Calculated properties

With hybrid DFT (HSE06), we obtain for an added Sn atom (bonded to 6 O at 1.99 to 2.13 Å; 3.1 Å into the amorphous In3GaZn2O8 from the interface) at Sn on In's site with added H (charge +2; 4.4 Å into the amorphous In3GaZn2O8 from the interface) in a stack of amorphous In3GaZn2O8 with an amorphous HfO2 overlayer (remark: one small model of the interface) an IAO-derived net atomic charge q(Sn) in the ground state of 1.70 e.